Ac2YTl3Te6 [C2/m] by rVV10 (remark: doubtful: it includes the strain energy of another functional's geometry) → mixing energy relative to AcTlTe2 and YTlTe2 in the R-3m structure 8.643 meV atom⁻¹
AcY2Tl3Te6 [C2/m] by SOGGA11-X (remark: doubtful: it includes the strain energy of another functional's geometry) → mixing energy relative to AcTlTe2 and YTlTe2 in the R-3m structure 9.942 meV atom⁻¹